Calculated properties

With optPBE-vdW, we obtain for monoclinic LaSe2Cl2 in C2/m a heat of formation of -1.67 eV atom⁻¹.
Calculations on rhombohedral Sn2Pb5S5Se2 in R3m with LC-ωPBE+SOC yield a theoretical electronic band gap of 3.44 eV.